DFT results

Calculations on HfPt2Se5Te (Cm) with rVV10 yield a volume of 25.0 Å3/atom.

With r2SCAN+SOC, we obtain for Ag2 Al1 Ca3 (P4/mmm) a volume of 25.2 Å3/atom.

Calculations on F3 O3 Rb3 W1 (R3) with CHGNet 0.3.0 (machine-learned potential) yield a volume of 20.1 Å3/atom.

Calculations on As2 Bi6 La3 Sb1 (C2/m) (-1% equibiaxial strain in (010)) with DFT-PBEsol yield a volume of 27.5 Å3/atom.

Calculations on Br1 H3 Sn2 (Cmcm) with rVV10 yield a volume of 18.9 Å3/atom.

Calculations on Cd2Hg2SeS2Te (Pm) (-1% uniaxial strain along [010]) with DFT-r2SCAN yield a volume of 28.7 Å3/atom.

With DFT (LDA), we obtain for CaCo2Si2 (I4/mmm) a volume of 14.2 Å3/atom.

Calculations on Se2 Te1 (P41212) with DFT-r2SCAN yield a volume of 31.9 Å3/atom.